Simulation summary

With PBEsol, we obtain for Cu$_2$Pd$_{10}$Re$_3$Ti (Pmmm, orthorhombic) a mean distance from Re to its 12 nearest neighbours of 2.721 Å.